Pd4Pt2Au3 [#12]
functional: r2SCAN meta-GGA
Pt-site Vzz: -2.74 ×10²¹ V/m²
Pt quadrupolar asymmetry parameter ηQ: 0.34

ordered Hg0.5Cd0.5O [#12]
functional: r2SCAN meta-GGA
Hg-site Vzz: -76.3 ×10²¹ V/m²
Hg quadrupolar asymmetry parameter ηQ: 0.02
modulus of the mercury nuclear quadrupole coupling e²Qq/h: 714 MHz
max. NQR freq. (Hg): 357 MHz

CaHfPt2 [#123]
functional: r2SCAN meta-GGA
Hf-site Vzz: 9.29 ×10²¹ V/m²

AuGe13Si17P [#1]
functional: r2SCAN meta-GGA
Au-site Vzz: 54.2 ×10²¹ V/m²
Au quadrupolar asymmetry parameter ηQ: 0.10
modulus of the gold nuclear quadrupole coupling e²Qq/h: 717 MHz
max. NQR freq. (Au): 359 MHz